Task: estimate the AM05 result for Nb1 O4 Sc1 [Cmmm].
Answer: volume per atom 11.8 Å³/atom

Q: What does LAK give for a neutral vacant hafnium site (VHf) in Hf1 Mg2 O4 [Fd-3m] (pure-element reservoirs, 28-atom supercell) (remark: doubtful: it includes the strain energy of another functional's geometry)?
A: The formation enthalpy is 15.31 eV.

Task: estimate the HSE06 result for a neutral vacant carbon site (VC) (3-fold site) in C4 Cu1 K3 N4 [R3c] (48-atom host supercell).
Answer: theoretical HOMO-LUMO energy gap ΔEHL 3.092 eV, total spin moment per cell 2 μB and highest spin magnetic moment among all atomic sites 1.243 μB

Task: estimate the MACE-MPA-0+D3(BJ) (machine-learned potential) result for a neutral vacant lanthanum site (VLa) in As1 La1 S1 [Pnma] (pure-element reservoirs, 48-atom supercell).
Answer: formation enthalpy 6.67 eV